- ThIr₃Ge₂ [P6/mmm], (112̄1)-oriented surface: r2SCAN+rVV10 surface energy 1.6 J/m2